Computed values

Crystal & Case & Method & Remark & Result \\
\hline
pristine Ru(0001) & reaction MeSO3H → CH3O3S* + H* (by C-H scission; MeSO3H = methanesulfonic acid), lateral cell area: 1.01 nm² & optB88-vdW//r2SCAN+rVV10 & not checked against measurements & annealed-surface reaction energy, separated reactants to adsorbed products -1.44 eV \\
pristine W(110) & tetrakis(dimethylamido)molybdenum adsorbed on a full inhibitor layer of aniline (bound by aniline → C6H6N* + ½ H2; 2.7 per nm²), less one molecule per cell,, lateral cell area: 1.48 nm² & rev-vdW-DF2//r2SCAN+rVV10 & not checked against measurements; its electronic state is in doubt & adsorption energy for molecular (undissociated) adsorption, negative if favorable -0.83 eV \\